OFR2 predicts that Mo1 Pd1 Zn2 (P4/mmm) has an average DOS within approximately ±0.2 eV of the Fermi level of 0.494 states/eV per atom and a mean Fermi speed of 5.567 10⁵ m/s. PBEsol predicts that CsAcTeSe (R3m) (remark: without LO-TO splitting) has a maximum zone-center phonon frequency (no LO-TO splitting) of 130 1/cm. OFR2 predicts that NbRuAs (F-43m) has an average volume per atom of 17.2 Å^3/atom. r2SCAN+rVV10 gives Ga1 In3 N5 Sc1 (R3m) a hole effective mass (harmonic mean over directions) of 0.570 mₑ. HSE06 predicts that beta-SrBr<sub>2</sub> (Fm-3m) has a calculated energy gap of 5.16 eV. TASK gives O7 P2 Sr2 (C2/m) (remark: doubtful) a hole effective mass (harmonic mean over directions) of 3.108 mₑ. HSE06 predicts that Pd1 Pt1 Ti6 (Pm-3) (+0.75% biaxial strain in the (110) plane) has a calculated energy gap of 0.00 eV. PET-MAD-S 1.6 (machine-learned potential) gives In2AsAlSb4 (Pm) a bulk modulus of 40 GPa. MACE-MPA-0 (machine-learned potential) predicts that Nb1 Ta8 Zr1 (P-1) has a bulk modulus of 167 GPa. vdW-DF3-opt2 gives ordered Mg<sub>0.6</sub>Cd<sub>0.4</sub>O (C2/m) (on the lattice of Mg3Zn2O5) a calculated direct band gap of 2.402 eV. r2SCAN gives Ag1 La3 O6 (P2/m) an average volume per atom of 15.5 Å^3/atom. r2SCAN predicts that Br1 F2 Rb1 (R-3m) has a formation energy from the elements of -1.93 eV/atom. PET-OMat-S (machine-learned potential) gives C1 Nb1 V1 (P2<sub>1</sub>/m) (remark: doubtful: the cell is unstable against strain in DFT) a bulk modulus of 202 GPa. HSEsol predicts that As1 Ga6 P3 Sb2 (Cm) has a hole effective mass (harmonic mean over directions) of 0.198 mₑ and an alloy formation enthalpy from the Cm parent compounds Ga<sub>2</sub>PAs and Ga<sub>2</sub>PSb of 3.061 meV/atom. r2SCAN predicts that Ni5 Ta1 (F-43m) has an a of 6.517 Å, a crystallographic density D<sub>x</sub> of 11.38 g/cc, an average nearest-neighbor distance ⟨d<sub>NN</sub>⟩ of 2.429 Å, a smallest first-neighbour distance of tantalum of 2.703 Å and a largest Ta–ligand distance in the first coordination shell of 2.822 Å. PBEsol gives CaScCo2Pb2 (P-3m1) an average volume per atom of 20.4 Å^3/atom.